[rev-vdW-DF2//r²SCAN+rVV10] H-covered GaN(0001) surface with (2×2) periodicity and N adatoms, neutral Sc atom on Ga's site, 1.05 nm² cell (remark: r2SCAN+rVV10 missed its lab check): segregation energy from the fifth atomic layer to the top atomic layer (a covered site) (negative if favourable) = 0.70 eV, segregation energy from the fifth atomic layer to the top atomic layer (a site that bears an adatom) (negative if favourable) = -0.62 eV, third-atomic-layer segregation energy referenced to the fifth atomic layer (negative if exothermic) = -0.59 eV